| compound | symmetry | case | theory | remark | me* [m₀] |
|---|---|---|---|---|---|
| monoclinic GeSi3 | Cm | - | PBEsol | doubtful | 0.27 |
| monoclinic HgZn3S2Se2 | Cm | - | LDA | - | 0.06 |
| WMoS4 | - | isolated sheet | PBE | - | 0.40 |
| InSbSe3 | - | sheet, on the lattice of BiSbSe3 | optB86b-vdW | - | 0.15 |
| tetragonal LaTaO4 | P-4m2 | - | PBEsol | - | 0.81 |
| rhombohedral Hf2Zr3O10 | R-3m | - | r2SCAN | - | 1.14 |
| orthorhombic Hf2ZrTiO8 | Cmm2 | - | MS2 | doubtful | 1.45 |
| Ge2Bi2SeTe4 | Cm | +3% biaxial strain in the (001) plane, other dimensions held | r2SCAN | doubtful: the k-points may have missed a band edge, or a crossing of bands | 0.19 |